{"formula": "amorphous In-Ga-Zn oxide (In:Ga:Zn = 3:1:2)", "case": "96 O atoms, defect-free, quenched sample 5", "xc": "r²SCAN with semicore states", "remark": "such values missed their lab check; a learned potential made the glass", "avg. ¹⁷O QCC magnitude (C_Q, all sites) [MHz]": 3.48, "mean oxygen-17 quadrupolar coupling magnitude C_Q for the 45 atoms with 3 metal nearest neighbours [MHz]": 4.70, "mean oxygen-17 quadrupolar coupling magnitude C_Q for the 51 atoms with 4 metal nearest neighbours [MHz]": 2.40}
{"formula": "amorphous InGaZnO₄ cooled from the melt at 3 K/ps", "case": "O atom (neighbours Ga at 1.84 Å (which has 4 O), Ga at 1.85 Å (4 O), In at 2.15 Å (6 O)), quenched, defect-free, sample ID 2, 1 eV broadening applied, energy calibrant: measured ZnO peak", "xc": "r²SCAN with a full core hole", "remark": "not checked against measurements; a learned potential made the glass", "O K-edge XAS peak cross-section (1st of 3 peaks) [Mb]": 0.90, "O K-edge absorption cross section at the 2nd of 3 peaks [Mb]": 0.83, "peak absorption cross section σ_peak at the oxygen K edge (3rd peak out of 3) [Mb]": 0.99}
{"formula": "Ru(0001) (clean surface)", "case": "HfCl4 adsorbed on a full inhibitor layer of benzenethiol (bound by PhSH → C6H5* + S* + ½ H2; 1.9 per nm²), 1.57 nm² supercell", "xc": "transition-state theory on optB88-vdW//r²SCAN+rVV10", "remark": "not checked against measurements; the inhibitors move aside, over an unknown barrier; with estimated vibrations", "activation energy of non-dissociative desorption at 250 °C (Arrhenius) [eV]": 0.72, "log10[k_des,mol (s⁻¹)] at 150 °C": 9.0, "log10[k_des,mol (s⁻¹)] at 250 °C": 10.6, "log10[k_des,mol (s⁻¹)] at 350 °C": 11.7}
{"formula": "amorphous SiO₂ surface bearing 4.1 OH groups per nm²", "case": "reaction O-H* + Ru(EtCp)2 → O-Ru(EtCp)* + EtCpH (Ru(EtCp)2 = bis(ethylcyclopentadienyl)ruthenium) at a full inhibitor layer of acetylacetone (enol) (bound by Hacac → C5H7O2* + H*; 0.7 per nm²), 1.45 nm² supercell", "xc": "r²SCAN+rVV10", "remark": "one patch of a glass that a learned potential made; the slab has a lower form", "H–C distance between the reacting atoms in the transition state [angstrom]": 1.43, "Ru–O distance between the reacting atoms in the transition state [angstrom]": 2.22, "O–H distance between the reacting atoms in the transition state [angstrom]": 1.18, "reacting Ru-C distance at the transition state, shortest of 5 [angstrom]": 2.25, "TS Ru–C distance (reacting, longest of 5) [angstrom]": 3.03}
{"formula": "the gas-phase ion-pair formation e⁻ + CF3CH2OH → CF3CH2⁺ (rearranged) + OH⁻ + e⁻", "case": "parent molecule: 2,2,2-trifluoroethanol", "xc": "PBE0-D3(BJ)//ωB97X-D3(BJ)", "remark": "not checked against measurements", "thermodynamic threshold energy at 0 K [eV]": 11.28}
{"formula": "Mo(110) surface with a 1/2 ML (2×1) oxygen overlayer in threefold sites", "case": "surface Mo atom (bonded to O and 10 Mo, and to F of the adsorbate; 1.1 Å below the adsorbate-free surface's top heavy atom; one of 3 alike) beside intact adsorbed hexafluorobutadiene, surface coverage 0.89 nm⁻²", "xc": "r²SCAN+rVV10", "remark": "a bond of the surface opens", "d(Mo–O) [angstrom]": 2.05, "minimum Mo–Mo bond length [angstrom]": 2.61, "longest Mo–Mo bond length [angstrom]": 3.19, "substrate–adsorbate bond distance d(Mo–F) [angstrom]": 2.33}
{"formula": "unsupported (100) nanosheet comprising 2 cationic layers of c-HfO₂ (Fm-3m)", "case": "uncovered surfaces, symmetry kept fixed", "xc": "r²SCAN+rVV10", "remark": "not checked against measurements; keeps its phase only while its symmetry is held", "mean bond length in cation plane 1 from each surface, averaged over both sides [angstrom]": 2.145}
{"formula": "otherwise H-terminated Si(001)-(2×1) with nonrebonded SB steps", "case": "reaction PH3(g) → PH2* + H* (dissociative adsorption) at two neighbouring atoms of a step's edge (bare Si and bare Si), 4.73 nm² surface cell", "xc": "rev-vdW-DF2//r²SCAN+rVV10", "remark": "not checked against measurements", "adsorption energy before reaction, E(adsorbed) − E(separated) [eV]": -1.01, "reaction energy with the separated reactants as the zero of energy, to the product [eV]": -2.43}
{"formula": "thermal ABC-type ALD of WSi₂ (A = WOCl₄, B = SiHCl₃, C = H₂) on Si-terminated tetragonal WSi₂(112)", "case": "doses: 10 Pa for 2 s then 100 Pa for 10 s then 100 Pa for 10 s, with 5 s purges", "xc": "a mean-field microkinetic model on rev-vdW-DF2 (worse than guessing on published processes)", "remark": "this model missed its lab check; some by-products' volatility is assumed; saturation is unsure, as dense layers rebuild the surface; no growth of WSi2, with solid SiO2 favoured; that may be false, as this functional puts deposition too far uphill; not yet steady", "net Si deposition per ALD cycle at 200 °C [atoms/nm²]": -0.0090, "net W deposition per ALD cycle at 200 °C [atoms/nm²]": 0.00, "net Si deposition per ALD cycle at 300 °C [atoms/nm²]": -0.056, "net W deposition per ALD cycle at 300 °C [atoms/nm²]": -0.028}
{"formula": "initially bare wurtzite ZnO(10-10), after replacing 3.0 O per nm² by 2 F each", "case": "1.34 nm² cell", "xc": "r²SCAN+rVV10", "number of cleaved back bonds in the supercell": 0.0}
{"formula": "elementary step CH₂OH* + * → HCHO* + H* on W(110)", "xc": "rev-vdW-DF2", "length of the breaking O-H bond in the transition state [angstrom]": 1.29, "transition-state imaginary-mode wavenumber with immobile slab atoms, sign dropped [cm⁻¹]": 1370, "net adsorbate charge at the transition state from Bader analysis [e]": -0.81, "ZPE correction to E_a,fwd [eV]": -0.19}
{"formula": "the gas-phase dissociative ionization e⁻ + MnI(CO)2 → Mn(CO)2⁺ + I + 2 e⁻", "xc": "r²SCAN-D4//ωB97X-D3(BJ)", "remark": "not checked against measurements", "thermodynamic threshold energy at 0 K [eV]": 9.79}